{"formula": "(110)-oriented AgY surface", "sg": "Pm-3m", "case": "15.2 Å thick film", "xc": "DFT-r2SCAN", "work function [eV]": 3.37}
{"formula": "(110)-oriented HfZrC2 surface", "sg": "P4/mmm", "case": "11.6 Å thick film", "xc": "DFT-PBE", "work function [eV]": 4.24}
{"formula": "(10-10)-oriented AgZn2 surface", "sg": "P63/mmc", "case": "13.1 Å thick film", "xc": "DFT-r2SCAN", "work function [eV]": 4.32}
{"formula": "(11-20)-oriented Co2PBr surface", "sg": "P-6m2", "case": "9.8 Å thick film", "xc": "DFT-PBE", "work function [eV]": 5.36}
{"formula": "δ′-Ti2N", "sg": "I41/amd", "case": "(110) surface, 10.2 Å film", "xc": "PW91", "work function [eV]": 2.63}
{"formula": "TiMo", "sg": "Cmmm", "case": "(100) surface, 9.5 Å film", "xc": "DFT-PBE", "work function [eV]": 3.69}
{"formula": "BiSbSe3", "case": "magnesium on the bismuth site (MgBi) in a sheet, 1 out of 4", "xc": "DFT-PBE", "remark": "doubtful", "work function [eV]": 5.40}
{"formula": "AuNiSn", "case": "(001) slab, approximately 12 Å thick, with Pb on the outermost Sn sites", "xc": "DFT-PBEsol", "work function [eV]": 4.14}
{"formula": "(110)-oriented CsCl-type SiRu surface", "sg": "Pm-3m", "case": "8.2 Å thick film", "xc": "DFT-PBEsol", "work function [eV]": 5.00}
{"formula": "(010)-oriented HfZrH4 surface", "sg": "C2/m", "case": "3.5 Å thick film", "xc": "DFT-r2SCAN", "work function [eV]": 2.61}
{"formula": "(010)-oriented NbMo surface", "sg": "Cmmm", "case": "18.4 Å thick film", "xc": "AM05", "work function [eV]": 4.46}
{"formula": "(100)-oriented T′-lanthanum copper oxide surface", "sg": "I4/mmm", "case": "5.9 Å thick film", "xc": "DFT-r2SCAN", "work function [eV]": 4.40}
{"formula": "(100)-oriented marcasite-type ruthenium diantimonide surface", "case": "9.0 Å thick film", "xc": "DFT-PBE", "work function [eV]": 4.55}
{"formula": "LiAg2Cd", "case": "(110) film, about 9 Å thick", "xc": "DFT-PBEsol", "work function [eV]": 3.82}
{"formula": "MnNiSe2", "sg": "R3m", "case": "2D form, 2 monolayers", "xc": "DFT (LDA)", "remark": "doubtful", "work function [eV]": 4.55}
{"formula": "(001)-oriented RuNiSi2 surface", "sg": "P21", "case": "9.1 Å thick film", "xc": "DFT-PBE", "work function [eV]": 4.35}
{"formula": "(110)-oriented MnCrGe2 surface", "sg": "Fm-3m", "case": "8.2 Å thick film", "xc": "DFT (LDA)", "work function [eV]": 4.81}
{"formula": "(001)-oriented AgCuSn surface", "sg": "I4/mmm", "case": "12.8 Å thick film", "xc": "DFT-PBE", "work function [eV]": 4.28}
{"formula": "(11-20)-oriented SrGaAl2Si surface", "sg": "P-3m1", "case": "6.3 Å thick film", "xc": "DFT-PBE", "work function [eV]": 3.48}
{"formula": "(11-20)-oriented NiFe surface", "sg": "P-6m2", "case": "8.6 Å thick film", "xc": "optB88-vdW", "work function [eV]": 4.04}
{"formula": "HfC (hafnium(IV) carbide)", "case": "(001) slab, thickness: approx. 14 Å", "xc": "DFT (LDA)", "work function [eV]": 4.43}
{"formula": "AgCuAl3", "sg": "P3m1", "case": "(11-20) surface, 8.4 Å film", "xc": "DFT-PBEsol", "work function [eV]": 4.46}
{"formula": "(0001)-oriented Cu2Al3 surface", "sg": "P-3m1", "case": "10.0 Å thick film", "xc": "DFT-PBEsol", "work function [eV]": 4.20}
{"formula": "GeSe2 (germanium(IV) selenide)", "sg": "P-3m1", "case": "2D form, 1L nanosheet", "xc": "rev-vdW-DF2", "work function [eV]": 5.76}